Calculated properties

When Mg2SnSiP4 (P1) is calculated with HSE06 hybrid DFT, the calculated bandgap is 2.33 eV.
When Cs2GeTeSe2 (C2/m) is calculated with r2SCAN+rVV10, the magnetic moment per atom is 0.00 μB per atom.